bilayer of α-In2Se3 (fourfold side down) on α-In2Se3 (fourfold side up) midway between AcBbA BcCaB and AcBbA CaAbC stacking, out-of-plane pressure of 8 GPa, stacking labeled bottom to top, anions in uppercase; rev-vdW-DF2 (remark: not checked against measurements; a layer's own planes slip at some shifts, so it may keep its form only by symmetry; the stacking is a saddle in r2SCAN+rVV10 once the layers' own planes may shear; sensitive to the choice of valence shells); energy (enthalpy) relative to AcBbA BcCaB stacking: 93.00 meV per unit cell; distance from the top atomic plane of the lower layer to the bottom atomic plane of the upper layer: 2.453 Å